BaMg₂As₂O₈ (space group #148), p-type conduction
functional: r²SCAN with spin–orbit coupling
thermopower at 600 K for a doping level of 1e+18 cm⁻³: 788 uV/K
thermopower at 600 K for a doping level of 1e+19 cm⁻³: 590 uV/K
thermopower at 600 K for a doping level of 1e+20 cm⁻³: 393 uV/K
thermopower at 600 K for a doping level of 1e+21 cm⁻³: 203 uV/K

Ba₆SeS₅ (space group #12)
functional: r²SCAN+rVV10
average volume per atom: 33 Å³ per atom

holmium zirconium sulfide Ho₂ZrS₅ (space group #62)
functional: r2SCAN meta-GGA
highest polar LO phonon frequency: 367 1/cm

MgIn2Te4 (space group I-4)
functional: r²SCAN+rVV10 and r²SCAN
remark: signs depend on the cell's orientation
piezoelectric coefficient d14: 6.5 pC/N
piezoelectric coefficient d15: 2.0 pC/N
piezoelectric coefficient d31: 1.0 pC/N
piezoelectric coefficient d36: 7.6 pC/N

BaCaSn2O6 (space group Pmn21)
functional: r2SCAN meta-GGA
elastic constant C44: 76.4 GPa
elastic constant C55: 86.7 GPa
elastic constant C66: 89.8 GPa

PtSi3As2 (space group P1), electrons
functional: r²SCAN with spin–orbit coupling
remark: The undoped crystal's own electrons and holes change the coefficient by 10 μV/K or more up to 10¹⁸ per cm³ at 600 K and up to 10¹⁹ at 900 K, and the second set's often at heavier doping and lower temperature too. Those values hang on the gap, and on giving electrons and holes the same relaxation time. r2SCAN usually makes a gap too narrow. HSE06 gives these bands a gap of 0.76 eV
thermopower at 600 K for a doping level of 1e+18 cm⁻³: -460 uV/K
thermopower at 600 K for a doping level of 1e+19 cm⁻³: -331 uV/K
thermopower at 600 K for a doping level of 1e+20 cm⁻³: -181 uV/K
thermopower at 600 K for a doping level of 1e+21 cm⁻³: -56 uV/K

TlSmS2 (space group R-3m)
functional: r²SCAN+rVV10
upper limit of the phonon spectrum: 284 1/cm
maximum ωLO(Γ): 284 1/cm
average phonon wavenumber: 142 1/cm
Debye temperature ΘD based on the mean phonon frequency ⟨ω⟩: 273 K
maximum phonon gap width Δω_max: 29 1/cm
zero-point energy (ZPE): 26.4 meV/atom

delafossite platinum cobaltate
functional: r²SCAN+U
nearest-neighbour bond length d(Co–O): 1.90 angstrom
nearest-neighbour bond length d(Pt–O): 2.00 angstrom